Calculated properties

formula & case & functional & remark & adsorption energy relative to the isolated gas-phase atom (positive = exothermic) [eV] \\
\hline
a single Au adatom on bare GaN(10-10) & unreacted with the surface & rev-vdW-DF2 & the same calculation in r2SCAN+rVV10 missed its lab check & 2.00 \\